{"compound": "O vacancy with added H near the amorphous ZrO2/amorphous Al2O3 interface", "system": "a-Al2O3 side of interface 1, d = 0.1 Å", "method": "DFT (r2SCAN)", "remark": "one site in one model; a metastable level in HSE06; the passivant doesn't stay bonded at the defect; the defect moves or rebonds away from this site; a nearby site is lower; a lower state of another sort isn't counted; includes a wider rearrangement of the stack; the same calculation in HSE06 missed its lab check", "Fermi level above the amorphous ZrO2 VBM at which charge states +2 and +1 have equal formation energy [eV]": 1.95}